DFT results

| Formula | Space group | Case | Theory | Remark | Result |
|---|---|---|---|---|---|
| intermetallic Ba$_{2}$Sn | Pnma, no. 62 | - | MACE-MPA-0 (machine-learned potential) | - | energy of formation -0.61 eV/atom |
| B$_{2}$NP | R3m, no. 160 | Si atom occupying a P lattice site (Si$_{\mathrm{P}}$), 1-in-7 replacement | r²SCAN | doubtful | calculated widest gap near the Fermi level 0.343 eV |